With PET-OMat-S (machine-learned potential), we obtain for tetragonal GaBP₂ in P-4m2 (biaxially strained by +1.2% in the (110) plane) an E_strain of 2.707 meV/atom and a ⟨σ∥⟩ (tension positive) of 2.284 GPa.
Calculations on Sc4Ir2Au in R-3m with DFT (LDA) yield an electronic DOS in a window of about ±0.2 eV centered on the Fermi energy of 0.528 states/eV per atom.
With DFT (r2SCAN), we obtain for trigonal Al₂ZrSi₂ in P-3m1 a cell volume per atom of 18.1 Å³/atom.
Calculations on monoclinic AuKRbP in P2₁/m with DFT (LDA) yield a cell volume per atom of 27.1 Å³/atom.
With PBEsol+DMFT, we obtain for Mo2CoP in Amm2 a largest lasting magnetic moment of any d shell in the paramagnetic regime of 0.061 Bohr magnetons, a highest instantaneous on-site magnetic moment of the d electrons of 1.765 Bohr magnetons and a quasiparticle mass enhancement 1/Z of 1.171.
With AM05, we obtain for CsIn2 in Imma (remark: doubtful: it includes the strain energy of another functional's geometry) a ΔHf of -0.07 eV atom⁻¹.
Calculations on white P in P-1 (at 0.5 GPa) with r2SCAN+D3(BJ) yield a calculated band gap Eg of 3.01 eV. As measured, P (fibrous red phosphorus, P-1) at ambient pressure has a band gap of 1.9 eV.
With HISS, we obtain for tetragonal In₄AgNi in P4/mmm (under an applied pressure of 1.5 GPa) an electronic DOS in a window of about ±0.2 eV centered on the Fermi energy of 0.263 states/eV per atom.